Simulation summary

formula & space group & system & theory & remark & M_tot per cell [μB] & max. atomic spin moment ms [μB] \\
\hline
RbScGeBr6 & P312 & Cd substituting for Sc, 1 in 6 & PBEsol & - & 1 & 0.068 \\
BaMnGa3 intermetallic & #123 & germanium atom occupying a gallium lattice site, 1 out of 18 & GAM & doubtful & 0.001 & 2.656 \\
LaGe2NbO8 & I-4 & neutral Nb vacancy, 60-atom cell & r²SCAN & - & 3 & 0.491 \\
NaMnBi intermetallic & #129 & germanium atom occupying a bismuth lattice site, 1 out of 8 & AM05+U & doubtful & 0.061 & 4.330 \\
2H-BaNiO3 & P63/mmc & Ta substituting for Ni, 1 in 6 & r²SCAN & - & 1 & 0.472 \\
NiTeO4 & #14 & sulfur atom occupying an oxygen lattice site (next to 2 Ni and 1 Te), 1 out of 24 & r²SCAN & - & 0.000 & 1.683 \\
barium tungsten oxide BaWO4 & #11 & nitrogen atom occupying an oxygen lattice site (site 2 of 3), 1 out of 16 & r²SCAN & - & 0.999 & 0.505 \\
Na2ScTlCl6 & R3 & neutral Sc-on-Tl antisite, 40-atom cell & PBEsol & - & 2 & 0.635 \\